Ti3SiN2 (P63/mmc) | PBEsol | N(E) within ~0.4 eV of E_F 0.386 states/eV per atom | G_VRH 140.0 GPa | VRH Young's modulus 346.9 GPa | elastic modulus C11 371.8 GPa | elastic modulus C12 125.8 GPa | elastic modulus C13 150.5 GPa
Ru6WNbSi4 (I4/mmm), -0.5% uniaxial strain parallel to [001] | PBEsol | N(E) within ~0.4 eV of E_F 0.491 states/eV per atom | strain energy per atom 0.259 meV/atom | uniaxial normal stress (compression negative) -1.662 GPa
Ti4HfSc (P-6) | r2SCAN | N(E) within ~0.4 eV of E_F 0.994 states/eV per atom | highest phonon frequency at q = 0 for the cell used in the calculation 264.1 cm-1
ReW2S5Te (Cm) | r²SCAN+D3(BJ) | N(E) within ~0.4 eV of E_F 0.310 states/eV per atom | highest phonon frequency at q = 0 for the cell used in the calculation 411.4 cm-1
Nb2WC2Si (P63/mmc) | SCAN+rVV10 | N(E) within ~0.4 eV of E_F 0.517 states/eV per atom
Sn2ReHfS8 (C2/m) | GAM | N(E) within ~0.4 eV of E_F 0.500 states/eV per atom
RhMgN (P4/mmm) | PBEsol | N(E) within ~0.4 eV of E_F 0.531 states/eV per atom | highest phonon frequency at q = 0 for the cell used in the calculation 797.3 cm-1
Cu3AsSe3S (R3m) | HSE06 | N(E) within ~0.4 eV of E_F 0.197 states/eV per atom | ΔE_mix vs. P-43m Cu3AsS4 and P-43m Cu3AsSe4 5.491 meV/atom